ordered Na0.5Li0.5Sn2Cl5 (space group I422) was studied in HSE06@PBE, where its calculated minimum vertical band gap equals 3.695 eV.

Within DFT (PBEsol), Ti4AlCN2 (space group P-6m2) is found to have a formation energy of -1.3 eV/atom.

Co2VSi2 (space group I4/mmm) was studied in LAK (remark: doubtful: it includes the strain energy of another functional's geometry), where its formation energy equals -0.1 eV/atom.

Pb4ZnS3Se2 (space group I4mm) was studied in r2SCAN meta-GGA, where its directionally averaged hole effective mass (harmonic mean) equals 0.696 mₑ.

Within LDA (VWN), Mn3Ge (space group Pm-3n) (in the Mo3Ge lattice) is found to have a density of states N(E) averaged over approximately EF ± 0.2 eV of 2.154 states/eV per atom, a spin polarisation in the vicinity of the Fermi level of 1.21 % and a maximum local spin moment of 2.436 μ_B. As measured, unstrained Mn3Ge (hexagonal, P63/mmc) has an ordered moment of 2 μB (for Mn, neutron diffraction).

Rh2AgCu3 (space group P4/mmm) was studied in DFT (PBEsol), where its density of states N(E) averaged over approximately EF ± 0.2 eV equals 1.177 states/eV per atom, its spin polarisation in the vicinity of the Fermi level equals -16.12 %, its shear modulus (VRH average) equals 53.76 GPa, its Hill-averaged Young's modulus equals 147.1 GPa, its elastic stiffness c11 equals 255.8 GPa and its elastic stiffness c12 equals 134.2 GPa.

Within HSE06 hybrid DFT, ordered Al0.6In0.4P0.4Sb0.6 (space group Cm) (in the Al3In2As2Sb3 lattice) is found to have a calculated minimum vertical band gap of 1.227 eV.

Within r2SCAN meta-GGA, ScZrP2 (space group R-3m) (+1.2% uniaxial strain along [0001]) is found to have a density of states N(E) averaged over approximately EF ± 0.2 eV of 0.377 states/eV per atom, a mean Fermi speed of 6.363 10⁵ m/s, a strain energy of 1.155 meV per atom and an axial stress under uniaxial loading (tensile positive) of 1.770 GPa.